the 180° domain wall on (110) in polar orthorhombic (Pca21) HfO2, with the tetragonal pattern reversed and the polar layers in register | GGA-PBEsol (remark: not checked against measurements) | domain-wall energy: 165.7 mJ/m² | domain-wall propagation barrier for one step of the whole wall, O crossing the cation plane: 51.2 mJ/m² | polarization change across the domain wall, with oxygen crossing the cation plane: 135.6 μC cm⁻²